DFT results

the Mo5B2P (101) surface in #140 (top layer a half-occupied layer of P, then Mo) was studied in r2SCAN, where its Δz of surface P (positive away from the slab center) equals -0.08 Å.